Calculated properties

[TPSSh] beta-Li₃PO₄: calculated band-gap energy = 7.32 eV [expt.: Li3PO4 (γ, Pnma): band gap = 8.0 eV (single crystal)]
[r²SCAN] MgRh2Zn3Si2 (P3m1): calculated band-gap energy = 0.00 eV